Relaxed structures from a DFT study of Re on Si's site at the perfect 60° dislocation in Si (Fd-3m)

They can include metastable forms and reference structures, such as a clean host or a free molecule. Learned potentials proposed many of the starting structures, and made any amorphous part.

The defect in the dipole's cell (ReSi575, charge -1), relaxed in r2SCAN:
576
Lattice="18.2425 -18.9558 -1.0481 21.6862 18.9558 0.6063 0 0 15.3992" pbc="T T T"
Si 23.93 -0.355 -0.166
Si 17.632 -2.759 -0.059
Si 26.146 0.396 -0.134
Si 19.819 -16.202 0.007
Si 22.106 -15.402 0.02
Si 15.482 -3.595 0.007
Si 22.132 -3.535 -0.028
Si 24.346 -2.711 -0.007
Si 15.477 -15.428 0.061
Si 15.64 -13.078 0.127
Si 22.276 -13.033 0.069
Si 24.55 -12.267 0.111
Si 17.846 -12.246 0.085
Si 17.898 -9.885 0.103
Si 24.599 -9.871 0.109
Si 20.109 -9.076 0.081
Si 13.503 -6.831 0.142
Si 20.062 -6.71 0.051
Si 26.848 -6.636 0.124
Si 15.645 -5.948 0.085
Si 22.274 -5.907 0.051
Si 29.091 -3.27 0.145
Si 11.296 -3.181 0.141
Si 13.545 -9.148 0.17
Si 26.853 -9.065 0.168
Si 29.093 -5.731 0.191
Si 11.347 -9.884 0.335
Si 10.89 -0.932 0.33
Si 31.513 -2.584 0.369
Si 32.121 -0.239 0.426
Si 9.128 -6.151 0.473
Si 38.775 -0.422 0.512
Si 34.431 0.423 0.511
Si 6.914 -6.8 0.59
Si 9.142 -3.864 0.582
Si 34.943 2.744 0.713
Si 4.986 -2.75 0.75
Si 30.83 3.85 0.886
Si 33.035 6.768 0.874
Si 5.428 -0.414 0.966
Si 7.704 0.308 1.036
Si 1.13 0.412 0.971
Si 30.82 6.13 1.005
Si 8.4 2.618 1.132
Si 28.606 9.846 1.118
Si 26.485 6.719 1.246
Si 28.711 3.06 1.25
Si 10.843 3.291 1.342
Si 10.843 5.745 1.297
Si 13.088 9.065 1.317
Si 26.424 9.062 1.259
Si 24.304 13.058 1.338
Si 29.138 0.664 1.353
Si 17.68 5.914 1.43
Si 24.313 5.909 1.371
Si 13.096 6.638 1.361
Si 19.893 6.709 1.423
Si 19.838 9.072 1.395
Si 15.342 9.87 1.375
Si 22.052 9.871 1.365
Si 22.096 12.232 1.389
Si 15.384 12.268 1.375
Si 17.659 13.029 1.413
Si 24.454 15.412 1.413
Si 15.626 2.726 1.496
Si 22.297 2.74 1.545
Si 17.835 3.548 1.513
Si 24.446 3.556 1.482
Si 17.817 15.399 1.463
Si 20.105 16.189 1.474
Si 13.977 -0.458 1.675
Si 20.558 -0.412 1.728
Si 16.116 0.388 1.665
Si 22.739 0.404 1.731
Si 18.755 -15.401 1.943
Si 18.763 -3.565 1.882
Si 14.377 -2.808 1.926
Si 20.948 -2.759 1.873
Si 27.178 -0.365 1.914
Si 16.516 -16.237 1.964
Si 18.931 -13.04 1.998
Si 21.169 -12.238 1.995
Si 21.223 -9.87 2.005
Si 16.802 -9.095 2.034
Si 23.459 -9.08 2.024
Si 16.744 -6.742 2.01
Si 23.422 -6.701 1.989
Si 18.928 -5.925 1.968
Si 25.654 -5.889 2.029
Si 12.364 -3.908 2.045
Si 25.546 -3.509 1.953
Si 27.793 -2.658 2.048
Si 14.586 -12.259 2.064
Si 14.618 -9.923 2.091
Si 27.977 -9.916 2.112
Si 30.227 -6.609 2.138
Si 12.435 -6.19 2.119
Si 32.515 -5.863 2.248
Si 10.238 -9.169 2.296
Si 32.631 -3.473 2.283
Si 10.23 -6.869 2.36
Si 34.975 -2.75 2.351
Si 35.461 -0.413 2.426
Si 31.248 0.695 2.398
Si 5.866 -5.973 2.537
Si 8.122 -2.956 2.542
Si 37.742 0.384 2.452
Si 5.935 -3.644 2.641
Si 33.976 3.615 2.67
Si 10.842 -0.897 2.775
Si 31.772 2.951 2.765
Si 34.069 5.944 2.77
Si 2.177 -0.399 2.895
Si 4.468 0.405 2.933
Si 8.562 -0.673 2.957
Si 4.952 2.742 2.991
Si 29.718 6.821 2.963
Si 29.697 9.124 3.025
Si 7.299 3.466 3.058
Si 7.422 5.858 3.092
Si 27.576 5.959 3.169
Si 9.711 6.603 3.198
Si 11.964 9.911 3.223
Si 25.328 9.893 3.18
Si 25.353 12.23 3.235
Si 12.151 2.625 3.322
Si 27.656 3.608 3.277
Si 14.288 5.879 3.306
Si 16.522 6.695 3.342
Si 23.205 6.716 3.295
Si 16.481 9.076 3.308
Si 23.144 9.07 3.279
Si 18.721 9.863 3.32
Si 18.769 12.232 3.333
Si 21.011 13.028 3.325
Si 25.543 2.754 3.416
Si 14.398 3.495 3.384
Si 21.168 3.556 3.446
Si 21.014 5.915 3.351
Si 21.181 15.39 3.386
Si 23.426 16.218 3.364
Si 12.688 0.305 3.502
Si 18.988 2.749 3.464
Si 17.228 -0.422 3.631
Si 19.393 0.402 3.623
Si 23.886 -0.411 3.71
Si 22.108 -3.56 3.822
Si 17.639 -2.766 3.797
Si 24.322 -2.752 3.848
Si 26.04 0.451 3.771
Si 19.823 -16.201 3.855
Si 15.477 -15.432 3.904
Si 22.105 -15.397 3.868
Si 22.274 -13.03 3.918
Si 17.847 -12.252 3.934
Si 20.104 -9.086 3.93
Si 20.051 -6.721 3.898
Si 15.644 -5.955 3.94
Si 22.263 -5.926 3.901
Si 15.491 -3.6 3.851
Si 11.22 -2.999 3.854
Si 15.639 -13.077 3.969
Si 24.547 -12.266 3.959
Si 17.893 -9.891 3.953
Si 24.595 -9.874 3.958
Si 13.548 -9.182 4.049
Si 26.851 -9.076 4.02
Si 13.515 -6.871 4.046
Si 26.842 -6.652 3.978
Si 29.092 -3.335 4.013
Si 29.098 -5.775 4.05
Si 11.342 -9.906 4.189
Si 31.516 -2.652 4.215
Si 9.136 -6.1 4.312
Si 32.114 -0.327 4.299
Si 6.922 -6.759 4.435
Si 9.134 -3.801 4.407
Si 38.784 -0.429 4.365
Si 34.432 0.405 4.361
Si 5.009 -2.752 4.614
Si 34.937 2.736 4.565
Si 33.022 6.741 4.728
Si 1.118 0.415 4.816
Si 30.802 3.783 4.758
Si 30.807 6.081 4.85
Si 5.522 -0.425 4.857
Si 7.871 0.288 4.974
Si 8.431 2.624 4.993
Si 28.601 9.889 4.968
Si 26.444 6.812 5.06
Si 26.406 9.132 5.086
Si 10.858 3.298 5.201
Si 10.849 5.75 5.151
Si 24.303 5.932 5.22
Si 13.101 6.639 5.212
Si 13.09 9.065 5.168
Si 19.837 9.075 5.245
Si 15.345 9.867 5.226
Si 22.053 9.874 5.213
Si 22.096 12.236 5.239
Si 15.389 12.261 5.227
Si 24.31 13.051 5.185
Si 15.61 2.727 5.345
Si 28.72 2.942 5.264
Si 24.45 3.579 5.324
Si 17.676 5.913 5.281
Si 19.891 6.71 5.273
Si 17.663 13.022 5.263
Si 17.826 15.389 5.314
Si 24.467 15.41 5.27
Si 20.109 16.184 5.324
Si 22.299 2.748 5.378
Si 17.823 3.544 5.367
Si 13.845 -0.501 5.497
Si 16.011 0.378 5.498
Si 20.534 -0.416 5.571
Si 22.692 0.404 5.568
Si 18.761 -3.572 5.737
Si 20.943 -2.763 5.725
Si 27.243 -0.335 5.718
Si 16.522 -16.237 5.809
Si 18.76 -15.406 5.793
Si 21.17 -12.242 5.848
Si 23.418 -6.706 5.841
Si 18.932 -5.93 5.82
Si 12.293 -3.736 5.808
Si 25.539 -3.513 5.807
Si 14.38 -2.81 5.763
Si 18.931 -13.044 5.85
Si 14.601 -12.275 5.918
Si 21.22 -9.873 5.857
Si 16.805 -9.095 5.885
Si 23.458 -9.086 5.876
Si 16.749 -6.741 5.862
Si 12.389 -6.061 5.934
Si 25.652 -5.894 5.883
Si 27.788 -2.652 5.879
Si 14.634 -9.949 5.951
Si 27.977 -9.918 5.966
Si 30.232 -6.623 6
Si 10.244 -9.145 6.136
Si 32.52 -5.875 6.104
Si 32.64 -3.488 6.146
Si 10.223 -6.842 6.199
Si 34.985 -2.76 6.201
Si 35.47 -0.425 6.282
Si 37.752 0.382 6.303
Si 31.374 0.648 6.278
Si 5.881 -5.957 6.395
Si 8.184 -2.951 6.416
Si 29.093 0.877 6.411
Si 5.979 -3.627 6.506
Si 34.005 3.624 6.53
Si 31.816 2.939 6.623
Si 34.081 5.95 6.621
Si 2.146 -0.399 6.733
Si 4.422 0.413 6.748
Si 4.947 2.744 6.836
Si 29.712 6.851 6.793
Si 8.766 -0.726 6.914
Si 7.297 3.478 6.901
Si 7.419 5.865 6.939
Si 29.704 9.15 6.86
Si 27.508 6.163 7.004
Si 9.71 6.604 7.048
Si 25.329 9.905 7.041
Si 27.573 3.881 7.055
Si 23.145 9.08 7.13
Si 11.967 9.902 7.079
Si 25.362 12.242 7.09
Si 12.154 2.595 7.183
Si 25.561 2.789 7.248
Si 14.396 3.486 7.241
Si 14.287 5.872 7.16
Si 21.016 5.917 7.201
Si 16.522 6.693 7.196
Si 23.203 6.726 7.15
Si 16.481 9.075 7.162
Si 18.72 9.863 7.173
Si 18.766 12.233 7.189
Si 21.008 13.026 7.177
Si 21.171 15.388 7.241
Si 23.412 16.215 7.209
Si 18.995 2.75 7.31
Si 21.18 3.557 7.293
Si 12.756 0.281 7.428
Si 17.212 -0.418 7.451
Si 23.819 -0.401 7.527
Si 19.384 0.401 7.462
Si 25.96 0.44 7.527
Si 17.628 -2.759 7.641
Si 19.82 -16.206 7.713
Si 22.106 -15.406 7.724
Si 15.479 -3.595 7.707
Si 22.107 -3.558 7.672
Si 24.315 -2.738 7.696
Si 15.499 -15.435 7.757
Si 15.646 -13.082 7.828
Si 22.275 -13.036 7.772
Si 17.849 -12.25 7.785
Si 24.549 -12.271 7.813
Si 17.895 -9.89 7.804
Si 24.596 -9.876 7.811
Si 20.105 -9.084 7.781
Si 13.503 -6.829 7.841
Si 20.052 -6.721 7.752
Si 26.844 -6.648 7.83
Si 15.645 -5.948 7.785
Si 22.263 -5.924 7.753
Si 11.299 -3.175 7.84
Si 13.546 -9.147 7.869
Si 26.852 -9.074 7.872
Si 29.098 -5.761 7.898
Si 29.092 -3.309 7.858
Si 11.348 -9.877 8.032
Si 10.892 -0.926 8.029
Si 31.531 -2.637 8.068
Si 9.13 -6.14 8.174
Si 38.762 -0.423 8.244
Si 32.207 -0.329 8.206
Si 34.486 0.394 8.241
Si 6.914 -6.78 8.29
Si 9.144 -3.855 8.282
Si 34.972 2.727 8.41
Si 4.986 -2.751 8.451
Si 30.804 3.853 8.571
Si 33.036 6.775 8.567
Si 5.426 -0.414 8.667
Si 7.703 0.308 8.736
Si 1.123 0.407 8.687
Si 30.822 6.136 8.676
Si 8.398 2.618 8.833
Si 28.599 9.872 8.82
Si 29.04 0.938 8.86
Si 28.638 3.193 8.964
Si 10.842 3.29 9.043
Si 10.844 5.744 8.998
Si 26.426 6.843 8.963
Si 13.091 9.058 9.022
Si 26.394 9.152 8.967
Si 24.305 13.055 9.035
Si 17.683 5.916 9.133
Si 24.297 5.933 9.075
Si 13.099 6.634 9.063
Si 19.896 6.711 9.124
Si 19.84 9.075 9.096
Si 15.345 9.869 9.082
Si 22.054 9.873 9.067
Si 22.096 12.234 9.09
Si 15.386 12.266 9.092
Si 17.661 13.028 9.122
Si 24.453 15.41 9.112
Si 15.629 2.728 9.199
Si 22.311 2.753 9.233
Si 17.838 3.549 9.218
Si 24.463 3.58 9.17
Si 17.817 15.398 9.184
Si 20.105 16.188 9.184
Si 13.978 -0.454 9.379
Si 20.535 -0.409 9.429
Si 16.117 0.391 9.372
Si 22.707 0.411 9.437
Si 27.183 -0.284 9.466
Si 18.751 -15.402 9.647
Si 18.76 -3.564 9.583
Si 14.38 -2.805 9.627
Si 20.943 -2.756 9.575
Si 16.511 -16.239 9.676
Si 18.93 -13.041 9.702
Si 21.169 -12.237 9.697
Si 21.223 -9.868 9.707
Si 16.802 -9.095 9.734
Si 23.461 -9.077 9.725
Si 16.743 -6.741 9.711
Si 23.425 -6.695 9.69
Si 18.927 -5.925 9.669
Si 25.658 -5.875 9.731
Si 12.367 -3.902 9.745
Si 25.549 -3.488 9.653
Si 27.79 -2.6 9.716
Si 14.588 -12.259 9.76
Si 14.619 -9.922 9.789
Si 27.976 -9.918 9.817
Si 30.229 -6.618 9.849
Si 12.44 -6.183 9.818
Si 10.245 -9.155 9.994
Si 32.51 -5.857 9.965
Si 32.611 -3.461 10.024
Si 31.137 0.71 10.023
Si 10.235 -6.857 10.059
Si 34.959 -2.745 10.067
Si 5.866 -5.968 10.243
Si 8.123 -2.953 10.244
Si 35.405 -0.404 10.211
Si 37.707 0.385 10.188
Si 5.936 -3.64 10.344
Si 34 3.614 10.345
Si 31.808 2.933 10.403
Si 10.843 -0.896 10.475
Si 34.072 5.944 10.458
Si 2.181 -0.404 10.603
Si 4.471 0.402 10.637
Si 29.727 6.845 10.641
Si 8.564 -0.671 10.657
Si 4.952 2.74 10.695
Si 29.706 9.143 10.715
Si 7.299 3.464 10.761
Si 7.422 5.856 10.795
Si 27.542 6.117 10.861
Si 9.71 6.601 10.9
Si 11.965 9.904 10.926
Si 25.317 9.924 10.907
Si 25.347 12.252 10.949
Si 12.152 2.625 11.024
Si 27.618 3.816 10.953
Si 14.29 5.878 11.009
Si 16.525 6.694 11.046
Si 23.204 6.72 11.009
Si 16.484 9.075 11.014
Si 23.143 9.076 10.986
Si 18.724 9.862 11.024
Si 18.771 12.231 11.04
Si 21.014 13.026 11.029
Si 25.575 2.785 11.097
Si 14.4 3.495 11.087
Si 21.191 3.561 11.147
Si 21.016 5.918 11.056
Si 21.182 15.388 11.094
Si 23.429 16.211 11.069
Si 12.688 0.306 11.205
Si 19.006 2.751 11.165
Si 17.235 -0.418 11.339
Si 19.403 0.404 11.337
Si 23.923 -0.378 11.375
Si 26.091 0.47 11.395
Si 22.119 -3.544 11.52
Si 17.641 -2.763 11.499
Si 24.332 -2.723 11.546
Si 19.819 -16.2 11.56
Si 15.455 -15.434 11.606
Si 22.102 -15.395 11.57
Si 22.274 -13.028 11.62
Si 17.841 -12.251 11.634
Si 20.106 -9.08 11.63
Si 20.058 -6.714 11.598
Si 15.645 -5.953 11.641
Si 22.27 -5.912 11.601
Si 15.494 -3.598 11.552
Si 11.221 -2.997 11.555
Si 15.63 -13.078 11.671
Si 24.547 -12.263 11.66
Si 17.894 -9.889 11.653
Si 24.596 -9.87 11.659
Si 13.549 -9.181 11.747
Si 26.85 -9.068 11.72
Si 13.517 -6.87 11.745
Si 26.843 -6.641 11.679
Si 29.09 -5.755 11.74
Si 29.076 -3.314 11.7
Si 11.344 -9.908 11.883
Si 31.457 -2.582 11.924
Si 9.14 -6.098 12.013
Si 6.926 -6.762 12.137
Si 9.136 -3.799 12.108
Si 38.782 -0.428 12.077
Si 31.81 -0.194 12.12
Si 34.251 0.44 12.105
Si 5.011 -2.753 12.318
Si 34.91 2.738 12.268
Si 30.879 3.773 12.392
Si 33.027 6.739 12.416
Si 1.117 0.415 12.519
Si 30.816 6.069 12.509
Si 5.529 -0.427 12.558
Si 7.875 0.287 12.675
Si 8.433 2.624 12.694
Si 28.801 2.861 12.694
Si 28.609 9.885 12.67
Si 26.442 6.844 12.79
Si 26.406 9.156 12.811
Si 10.858 3.298 12.901
Si 10.85 5.749 12.852
Si 24.315 5.926 12.929
Si 13.101 6.639 12.913
Si 13.089 9.065 12.871
Si 19.839 9.072 12.949
Si 15.344 9.869 12.93
Si 22.054 9.872 12.92
Si 22.098 12.233 12.944
Si 15.386 12.265 12.936
Si 24.311 13.052 12.902
Si 15.617 2.726 13.044
Si 24.491 3.571 13.026
Si 17.679 5.909 12.984
Si 19.893 6.707 12.978
Si 17.661 13.024 12.967
Si 17.817 15.391 13.024
Si 24.47 15.409 12.979
Si 20.103 16.185 13.027
Si 22.33 2.758 13.083
Si 17.833 3.541 13.067
Si 13.846 -0.502 13.198
Si 16.014 0.377 13.202
Si 20.586 -0.402 13.275
Si 27.361 -0.188 13.34
Si 22.758 0.421 13.27
Si 18.773 -3.562 13.437
Si 20.957 -2.751 13.426
Si 16.504 -16.233 13.511
Si 18.747 -15.401 13.493
Si 18.929 -13.039 13.55
Si 21.169 -12.235 13.547
Si 23.434 -6.683 13.54
Si 18.939 -5.921 13.519
Si 12.293 -3.738 13.508
Si 25.575 -3.453 13.498
Si 14.38 -2.811 13.464
Si 14.597 -12.264 13.618
Si 21.226 -9.864 13.556
Si 16.809 -9.087 13.585
Si 23.464 -9.069 13.575
Si 16.755 -6.733 13.561
Si 12.389 -6.064 13.635
Si 25.666 -5.85 13.579
Si 27.815 -2.542 13.553
Si 14.638 -9.941 13.65
Si 27.977 -9.912 13.664
Si 30.226 -6.603 13.694
Si 10.248 -9.153 13.834
Si 32.509 -5.847 13.798
Si 32.608 -3.448 13.84
Si 10.225 -6.849 13.898
Si 34.961 -2.739 13.897
Si 35.416 -0.398 13.962
Si 37.719 0.389 13.992
Si 5.884 -5.964 14.098
Si 8.184 -2.954 14.117
Si 30.859 0.821 14.136
Si 5.981 -3.633 14.208
Si 33.991 3.643 14.225
Si 31.801 2.957 14.33
Si 34.08 5.96 14.32
Si 2.158 -0.397 14.428
Si 4.429 0.415 14.445
Re 28.548 1.477 14.548
Si 4.95 2.746 14.534
Si 29.761 6.823 14.48
Si 8.766 -0.729 14.615
Si 7.298 3.48 14.6
Si 7.421 5.867 14.638
Si 27.586 6.07 14.648
Si 29.713 9.128 14.556
Si 9.71 6.609 14.747
Si 27.587 3.763 14.764
Si 23.15 9.073 14.834
Si 11.964 9.916 14.775
Si 25.337 9.893 14.769
Si 25.367 12.233 14.807
Si 12.154 2.593 14.881
Si 14.396 3.485 14.939
Si 14.286 5.87 14.859
Si 21.021 5.913 14.905
Si 16.52 6.69 14.894
Si 23.21 6.718 14.854
Si 16.48 9.072 14.86
Si 18.719 9.86 14.872
Si 18.766 12.229 14.887
Si 21.007 13.024 14.877
Si 21.173 15.386 14.938
Si 23.412 16.219 14.91
Si 19.005 2.748 15.011
Si 25.564 2.753 14.976
Si 21.191 3.554 14.993
Si 17.228 -0.416 15.149
Si 12.752 0.278 15.126
Si 19.407 0.401 15.16
